First-principles data

lithium calcium zirconium fluoride (Li₂CaZrF₈) (I4̄) was studied in DFT-r2SCAN, where its V/N equals 11.4 Å^3/atom.

intermetallic Au₄ZnIn (Imma) was studied in DFT-r2SCAN, where its bare Drude plasma energy equals 7.56 eV, its minimum Drude plasma frequency over polarization directions equals 7.14 eV, its plasmonic FOM (−Re ε/Im ε) at 633 nm equals 2.2, its total solar absorptance of an opaque surface equals 19 %, its visible transmittance T_vis at a film thickness of 10 nm equals 35 % and its spectral width of the indefinite-permittivity range equals 0.00 eV.